First-principles data

Calculations on CuTi2Sb3 (space group P-4m2) (+5.4% shear strain between [100] and [001]) with PET-OMAD-S (machine-learned potential) yield an E_strained − E_unstrained of 8.312 meV/atom and a τ of 2.496 GPa.

Calculations on MgHg2Zn3Te6 (space group P3m1) (-1.2% biaxial strain in the (10-10) plane) with SevenNet-l3i5 (machine-learned potential) yield an E_strained − E_unstrained of 1.781 meV/atom and a direction-averaged in-plane stress σip (positive for tension) of -0.723 GPa.

Calculations on the zirconium titanium telluride ZrTiTe₄ (space group P2/m) (under uniaxial strain of -1% in the [001] direction) with rev-vdW-DF2 yield an E_strained − E_unstrained of 0.677 meV/atom and a uniaxial stress (+ tensile, − compressive) of -0.740 GPa.

Calculations on bismuthinite (Bi2S3) (space group Pnma) (-1% uniaxial strain along [001]) with CHGNet 0.3.0+D3(BJ) (machine-learned potential) yield an E_strained − E_unstrained of 0.162 meV/atom and a uniaxial stress (+ tensile, − compressive) of -0.221 GPa.

With DFT (PBEsol), we obtain for In₂Ga₃As₃Sb₂ (space group R3m) (under uniaxial strain of +0.75% in the [0001] direction) an E_strained − E_unstrained of 0.431 meV/atom and a uniaxial stress (+ tensile, − compressive) of 0.737 GPa.

With EAM (force field), we obtain for FePt₂Ni intermetallic (space group P4/mmm) (biaxial ε∥ = -1.5%, (001) plane) an E_strained − E_unstrained of 2.398 meV/atom and a direction-averaged in-plane stress σip (positive for tension) of -2.108 GPa.

Calculations on BaSrAg₂Au₂Sn₂Se₈ (space group P2) (biaxial ε∥ = -1%, (001) plane) with DFT (PBEsol) yield an E_strained − E_unstrained of 0.561 meV/atom and a direction-averaged in-plane stress σip (positive for tension) of -0.325 GPa.

Calculations on the sodium gallium chromium oxide NaGaCr₂O₈ (space group C2/m) (biaxial ε∥ = +2.4%, (100) plane) with r2SCAN meta-GGA yield an E_strained − E_unstrained of 5.141 meV/atom and a direction-averaged in-plane stress σip (positive for tension) of 2.705 GPa.